Calculated properties

Q: What does DFT-LDA give for Sc₃InGaN₅ (space group Imm2)?
A: The effective mass of electrons is 0.31 m_0.

Q: What does DFT (PBEsol) give for a neutral Ar interstitial defect in Th3P4-type La₃Te₄ (supercell of 28 atoms, under tellurium-rich conditions)?
A: The formation energy E_f is 4.2 eV.

Task: estimate the DFT (PBEsol) result for Sc₆NiZn₅ (space group Cmmm).
Answer: formation enthalpy -0.4 eV per atom

Task: estimate the RS-DDH result for Ra₂AuInO₄ (space group P4/mmm).
Answer: calculated largest eigenvalue gap in the neighborhood of the Fermi level 2.917 eV and calculated occupied-unoccupied gap 2.917 eV

Task: estimate the DFT (PBEsol) result for HgP₂ (space group P6₃/mmc).
Answer: formation enthalpy 0.0 eV per atom

Q: What does DFT (r2SCAN) give for Na2AgCl3 (space group C2/m)?
A: The bulk modulus K is 34 GPa.

Q: What does DFT (r2SCAN) give for Pt replacing Al (site 1 of 3) in MoAl₅ (space group P6₃22) (1 in every 30 substituted)?
A: The DOS within ~0.4 eV of E_F is 0.325 states/eV per atom.

Q: What does optB86b-vdW give for the (101) SrBe₂N₂ surface (space group I4/mcm) (8.9-Å-thick slab) (remark: doubtful: it includes the strain energy of another functional's geometry)?
A: The surface energy γ is 1.5 J/m2.

Task: estimate the HSE12 result for the (100) VNi₃ surface (space group Pmmn) (8.1-Å-thick slab).
Answer: DOS within ~0.2 eV of E_F 0.465 states/eV per atom

Q: What does MS-B86bl give for a (001) film of AgSnMnTe3 (about 9 Å thick (on the ordered crystal's own axes))?
A: The magnetic moment per atom is 0.7 μ_B/atom.

Q: What does rSCAN give for Mn₂CoFe₃ (space group P3̄m1) (remark: doubtful: it includes the strain energy of another functional's geometry)?
A: The formation energy referenced to the Pm3̄m phases of CoFe and MnFe is -59.72 meV per atom.

Q: What does DFT (PBEsol) give for the (110) Ir₅Rh surface (space group Amm2) (4.6-Å-thick slab)?
A: The surface energy γ is 3.0 J/m2.

Task: estimate the r²SCAN+SOC result for Ge replacing In (11-fold site) in CaPtIn₅ (space group P4/mmm) (1 in every 20 substituted).
Answer: DOS within ~0.4 eV of E_F 0.341 states/eV per atom

Q: What does hybrid DFT (HSE06) give for Zn replacing Zr in scheelite-type zirconium orthogermanate (1 in every 8 substituted) (remark: doubtful: it includes the strain energy of another functional's geometry)?
A: The energy of substitution is 12.7 eV.

Q: What does MACE-MPA-0 (machine-learned potential) give for CaGa2P2O7 (space group R32)?
A: The highest Γ-point phonon frequency of the simulation cell is 941.5 cm^-1.

Q: What does r²SCAN+rVV10 give for GaBN₂ (space group Amm2) (remark: doubtful: the cell and its end members may not have kept one structure)?
A: The formation energy referenced to the P6̄m2 phases of BN and GaN is 191.8 meV per atom.

Q: What does hybrid DFT (HSE06) give for SrMg₂P₂O₈ (space group P3̄)?
A: The cell volume per atom is 14 Å³ per atom.

Task: estimate the MACE-MPA-0 (machine-learned potential) result for neutral Al on the Sn site in AlSnS₂ (space group R3̄m) (pure-element reservoirs, 28-atom supercell).
Answer: formation energy E_f 0.2 eV

Q: What does DFT (r2SCAN) give for delafossite AgInO2 (space group R-3m) (remark: doubtful)?
A: The harmonic mean of the directional hole effective masses is 0.818 m_0.

Q: What does DFT (PBEsol) give for Ag replacing Cu in Cu₂CdSnTe₄ (space group I4̄2m) (1 in every 8 substituted)?
A: The energy of substitution is 0.1 eV.

Q: What does DFT (PBEsol) give for the (11-20) surface of RbAuTe (space group P63/mmc) (9.4 Å film)?
A: The surface energy γ is 0.3 J/m2.

Q: What does r²SCAN-L give for Au replacing Sn in paolovite (Pd₂Sn) (1 in every 8 substituted)?
A: The DOS within ~0.4 eV of E_F is 0.329 states/eV per atom.

Task: estimate the DFT (r2SCAN) result for the (110) Ba₂SeTe surface (space group P4/mmm) (10.1-Å-thick slab).
Answer: conduction band minimum below the vacuum level 2.3 eV

Task: estimate the PET-OMat-S (machine-learned potential) result for Ta₂Ti₃C₅ (space group Immm).
Answer: formation enthalpy -0.8 eV per atom